First-principles data

Within r2SCAN meta-GGA, a ruthenium interstitial defect (Ruᵢ) in MgZnO₂ (No. 26) (chemically ordered alloy) is found to have a Bader charge of the Ru atom in charge state +4 of 1.64 e, a Bader charge of the Ru atom in charge state +3 of 1.28 e, a Bader charge of the Ru atom in charge state +2 of 0.90 e, a Bader charge of the Ru atom in charge state +1 of 0.61 e and a Bader charge of the Ru atom in charge state 0 of 0.21 e.